When the reaction C2H5S* + H2 → EtSH + H* at a full inhibitor layer of ethanethiol (bound by EtSH → C2H5S* + ½ H2; 6.1 per nm²) on clean Cu(111) (1.48 nm² cell) is calculated with r2SCAN+rVV10, the Bader charge of the reacting S atom at the transition state is -0.35 e. We ran r2SCAN+rVV10 on the reaction C2H5S* → C2H4 + SH* at a full inhibitor layer of diethyl sulfide (bound by Et2S → C2H5S* + C2H5*; 2.6 per nm²) on clean Mo(110) (1.54 nm² cell) (remark: the reference surface relaxed to a lower form; the saddle may be that of another motion) and found that its Bader charge of the reacting S atom at the transition state is -0.87 e and its Bader charge of the reacting H atom at the transition state is 0.14 e. When the reaction [C4H9S]* + Ru(tmm)(CO)3 → [C4H9S]Ru(tmm)(CO)2* + CO (Ru(tmm)(CO)3 = tricarbonyl(trimethylenemethane)ruthenium) at a full inhibitor layer of butanethiol (bound by BuSH + OH* → C4H9S* + H2O; 3.1 per nm²) on amorphous Ta2O5 with 4.7 OH per nm² (1.27 nm² cell) is calculated with r2SCAN+rVV10 (remark: an unconfirmed saddle; one patch of a glass that a learned potential made; the slab has a lower form), the Bader charge of the reacting S atom at the transition state is -0.58 e, the Bader charge of the reacting Ru atom at the transition state is 0.84 e and the Bader charge of the reacting C atom at the transition state is 1.17 e. We ran r2SCAN+rVV10 on the reaction BuSH → SBu* + H* (by S-H scission; BuSH = butanethiol) on clean Co(0001) (0.84 nm² cell) and found that its Bader charge of the reacting S atom at the transition state is -0.24 e and its Bader charge of the reacting H atom at the transition state is -0.03 e. We ran r2SCAN+rVV10 on the etch step ClF3(g) → ClF2 (near the surface, with no covalent bond to it) + F (on 1 S), where the ClF2 is held as an anion (ClF3 breaking its Cl-F bond) on monolayer WS2 (1.39 nm² cell) (remark: charges from the smooth valence density) and found that its Bader charge of the reacting S atom at the transition state is -0.43 e, its Bader charge of the reacting Cl atom at the transition state is 0.80 e and its Bader charge of the reacting F atom at the transition state is -0.41 e. When the reaction C6H13S* → C6H12 + SH* at a full inhibitor layer of hexanethiol (bound by HexSH → C6H13S* + ½ H2; 6.1 per nm²) on bare W(110) (1.48 nm² cell) is calculated with r2SCAN+rVV10 (remark: the reference surface relaxed to a lower form; the saddle may be that of another motion), the Bader charge of the reacting S atom at the transition state is -0.85 e and the Bader charge of the reacting H atom at the transition state is 0.15 e. When the reaction [CH3S]* + Mo(CO)6 → [CH3S]Mo(CO)5* + CO at a full inhibitor layer of methanethiol (bound by MeSH + OH* → CH3S* + H2O; 4.5 per nm²), less one molecule per cell, on a-Al2O3 with a surface OH coverage of 7.2 per nm² (1.11 nm² cell) is calculated with r2SCAN+rVV10 (remark: an unconfirmed saddle; one patch of a glass that a learned potential made; the slab has a lower form), the Bader charge of the reacting S atom at the transition state is -0.70 e, the Bader charge of the reacting Mo atom at the transition state is 1.45 e and the Bader charge of the reacting C atom at the transition state is 1.10 e. We ran r2SCAN+rVV10 on the reaction [C6H5S]* + HfCl4 → Cl* + [C6H5S]HfCl3 at a full inhibitor layer of benzenethiol (bound by PhSH + OH* → C6H5S* + H2O; 4.2 per nm²) on amorphous HfO2 with 6.7 OH per nm² (1.19 nm² cell) (remark: one patch of a glass that a learned potential made; other bonds change too) and found that its Bader charge of the reacting S atom at the transition state is -0.54 e and its Bader charge of the reacting Cl atom at the transition state is -0.71 e.